Task: estimate the r2SCAN with semicore states result for an O atom (bonded to 2 In and 1 Ga at 1.85 to 2.17 Å) in amorphous InGaZnO4 of low density (5.24 g/cm³) (defect-free, quenched sample 1) (remark: such values missed their lab check; a learned potential made the glass).
Answer: C_Q (e²qQ/h) of ¹⁷O 3.76 MHz